Computed values

r²SCAN predicts that an ultrathin sheet of SnSeTe (biaxial strain ε_∥ = +2.4%) (remark: doubtful) has an electron affinity (EA) of 5.3 eV.
r²SCAN gives an ultrathin sheet of tin(IV) sulfide an electron affinity (EA) of 5.2 eV.
PBE0@PBE gives an ultrathin sheet of Mo3S4Te2 (uniaxial ε = -1.6% along the shortest lattice translation) (remark: doubtful) an electron affinity (EA) of 2.7 eV.
PBE0@PBE predicts that an ultrathin sheet of bismuthyl iodide (uniaxial ε = +2% along the shortest lattice translation) has an electron affinity (EA) of 4.1 eV.
PBEsol predicts that an ultrathin sheet of SnBa3O4 (uniaxial ε = -1% along the shortest lattice translation) (remark: doubtful) has an electron affinity (EA) of 3.0 eV.
vdW-DF-C09 predicts that an ultrathin sheet of O3Br has an electron affinity (EA) of 7.3 eV.
LDA gives an ultrathin sheet of GeSb2Se4 (remark: doubtful) an electron affinity (EA) of 4.8 eV.
PBE gives an ultrathin sheet of tungsten disulphide (biaxial strain ε_∥ = -1%) an electron affinity (EA) of 3.7 eV.